Simulation summary

ordered In$_{0.5}$Ga$_{0.5}$As$_{0.5}$P$_{0.5}$ in Pmm2 / DFT-r2SCAN (remark: doubtful: it includes the strain energy of another functional's geometry) / formation energy: -0.40 eV per atom